Computed values

formula	space group	system	method	result
Fe3PtNi2	Cmmm	strained +2.4% in shear between [001] and [100]	PBEsol	mean nearest-neighbour (NN) spacing 2.486 angstrom; minimum distance from Fe to its nearest neighbors 2.456 angstrom; distance from iron to the furthest atom in its first coordination sphere 2.590 angstrom
In5As3S3	Pmm2	(010) plane strained biaxially by +1.2%	TASK	calculated band gap Eg 1.31 eV
MgAl2HfO6	R3	-	r2SCANh	calculated min. direct gap 6.873 eV
FeIr2Ge	Fm-3m	-	optB88-vdW+SOC	magnetic moment 0.89 μB per atom
Sr2YScCu4Zn4	C2/m	-	PBEsol	frequency of the lowest Γ-point optical mode (negative values denote imaginary frequencies) 58.94 cm⁻¹
ordered Ga0.2Al0.8As	I-4m2	-1% uniaxial deformation along [110]	HSE06	a-axis length 4.000 angstrom; lattice parameter c 28.45 angstrom; ρ 4.030 g/cm3; mean nearest-neighbour (NN) spacing 2.453 angstrom; minimum distance from Ga to its nearest neighbors 2.457 angstrom; distance from gallium to the furthest atom in its first coordination sphere 2.457 angstrom
BaZnPb2	I4/mmm	+1.5% uniaxial strain along [110]	r2SCAN	mean transverse strain ε_trans -0.460 %
La3Pd2Ge4	C2/m	-	r2SCAN	atomic volume 23.3 Å³/atom